Computed values

crystal, space group, system, functional, result, observed
beta-GaAgO2, -, -, HSE06, computed energy gap 1.86 eV, "band gap = 2.18 eV (β, cristobalite structure)"
MnCs3H5, I4/mcm, -, r2SCAN, bulk modulus B_0 13 GPa, -
inverse spinel Al2NiO4, Imma, temperature: 300, Boltzmann equation in r2SCAN+U+rVV10, "mean relative phonon linewidth at 300 K (BTE, r2SCAN+U) 0.59 %; relative contribution of phonon coherences to the lattice thermal conductivity at 300 K (BTE, r2SCAN+U) 1.20 %", -
DyTm3Hg4, Im-3m, -, r2SCAN, average volume per atom 24.4 Å^3/atom, -
TiHfO4, P2/c, -, "r2SCAN, of the electrons alone, at long wavelengths", birefringence Δn 0.138; index of refraction 2.321, "TiHfO4 (orthorhombic, Pbcn): refractive index = 2.2 (film, at 550 nm, annealed, XPS Hf:Ti 0.38:0.62)"
Mg4TiN4, P-1, -, r2SCANh, computed lowest direct bandgap 3.01 eV; mass density 3.15 g/cm³; decomposition energy ΔE_d (compound minus competing phases) 35 meV/atom, -
CdInPS, P3m1, -, HSE06, magnetic moment per atom 0.00 μB/atom, -
Ir2MgSc2Sb2, I-42d, -, r2SCAN, computed lowest direct bandgap 0.72 eV, -
CaIrO3-type Al2O3, Cmcm, -, r2SCAN0, magnetic moment per atom 0.00 μB/atom, -
NbTlI3Br2Cl, P1, -, r2SCAN+rVV10, computed lowest direct bandgap 1.00 eV, -
Zr3HfN4, P-3m1, spin-orbit: if heavy, "the bands' velocities (r2SCAN, with PBEsol's spin-orbit correction)", "unscreened plasma frequency (r2SCAN, spin-orbit corrected where applicable) 2.03 eV", -
BeZn2O3, Imm2, -, r2SCAN, magnetic moment per atom 0.00 μB/atom, -
YAg3Te3, P-31m, -, G0W0 with spin-orbit coupling, computed energy gap 1.63 eV, -
Nb2RhB2, P4/mnc, (101) surface, r2SCAN, work function φ 4.56 eV, -
CdHg2Ag2Te4, I-42m, -, r2SCAN with spin-orbit coupling, "E_inv (r2SCAN, negative for inverted bands) 0.43 eV", -
zincblende AlP, -, -, HSE06+D3, average volume per atom 19.9 Å^3/atom, -